Crystal  System  Theory  Restoring force on MoF at 186.34 fs [eV/Å]  Restoring force on MoF at 238.65 fs [eV/Å]
F-modified Mo(100) (5.1 F nm⁻² added to the bare surface)  recoil ejection of MoF from the surface, collective kick of the MoF unit (shared ligands in) along the surface normal, outward, 9 Mo–Mo and 1 F–Mo bonds to the surface, Mo at −1.48 Å relative to the highest atom, 0.79 nm² cell, 0 K, one 7.331 eV trajectory  r2SCAN molecular dynamics  0.51  0.27